DFT results

r2SCAN+rVV10 gives KBa2SnSbH2(CN2) (P3m1) a volume per atom of 25 Å3/atom.
r2SCAN+rVV10 gives CaSnTeSe (P4/nmm) a net spin moment of 0.0 μ_B/atom.
r2SCAN predicts that RaSiO3 (P-1) has a formation energy from the elements of -3.1 eV/atom.
HSE06 gives Ca2Pr3As4Br (R-3m) (remark: 4f levels left out) a theoretical energy gap of 0.1 eV.
r2SCAN+U gives titanium oxide (Ti3O4) (C2/m) a volume per atom of 11 Å3/atom.
r2SCAN+U gives FeInF5 (C2/c) a net spin moment of 0.0 μ_B/atom.
r2SCAN predicts that yttrium thorium nitride (YTh2N) (P6_3/mmc) has a maximum zone-center phonon frequency without the nonanalytic correction of 306 cm^-1, a wavenumber of the softest optical phonon of 23 cm^-1 and a vibrational frequency of yttrium moving in phase with its own copies of 72 cm^-1.
r2SCAN predicts that the (150) surface of tantalum rhenium boride (Ta3Re2B2) (Cmmm) has a surface energy σ of 3.6 J m⁻².
r2SCAN with the gap of HSE06, with independent particles gives ilmenite-type nickel titanate an extinction coefficient k of the film at 193 nm of 1.00 and a film n at 193 nm of 2.36.
r2SCAN predicts that zirconium molybdenum nitride (ZrMoN2) (Pnma) has a volume per atom of 11 Å3/atom.
evGW0 gives ZnHfN2 (P3m1) a theoretical energy gap of 3.5 eV.
G0W0@r2SCAN predicts that yttrium bismuth telluride (Y2BiTe) (R-3m) (start: r²SCAN) has a G0W0 electron lifetime at 2 eV of 4.1 fs, an electron inelastic mean free path λ at 2 eV in the G0W0 approximation of 1.7 nm, a G0W0 quasiparticle lifetime of holes 2 eV below the Fermi level of 16.6 fs, a G0W0 hole inelastic mean free path at 2 eV of 6.2 nm and an electron inelastic mean free path λ at 5 eV in the G0W0 approximation of 1.0 nm.